Computed values

SiC (P63mc), P on C's site at the Si core of the basal 30° Shockley partial, 4H polytype, Burgers vector 1/3⟨1-100⟩, line along ⟨11-20⟩, glide plane (0001), core structure: glide set, with its core atoms paired along the line, one defect per 12.3 Å of line | DFT-r2SCAN | shortest bond length of P at the dislocation core in the +1 charge state 2.13 angstrom | Löwdin charge on P at the dislocation core in charge state +1 -0.14 e | separation between the most favourable binding site and the centre of the dislocation core in charge state +1 2.8 angstrom | excess Voronoi volume, in the undecorated dislocation core, of the lowest-energy site for defect charge +1 7.5 %
BAs (F-43m), P on B's site at the As core of the 30° Shockley partial, Burgers vector 1/6⟨112⟩, line along ⟨110⟩, glide plane (111), core structure: glide set, with its core atoms paired along the line, one defect per 13.5 Å of line | DFT-r2SCAN | shortest bond length of P at the dislocation core in the 0 charge state 2.25 angstrom | Löwdin charge on P at the dislocation core in charge state 0 0.22 e | separation between the most favourable binding site and the centre of the dislocation core in charge state 0 1.6 angstrom | excess Voronoi volume, in the undecorated dislocation core, of the lowest-energy site for defect charge 0 -0.2 %